Calculated properties

r2SCAN+SOC run on CuNb2Sb3 (P-4m2), -0.75% uniaxial strain parallel to [001] finished: volume = 20 Å³/atom
EAM (force field) run on Ta5Co (P2/m) finished: volume = 17 Å³/atom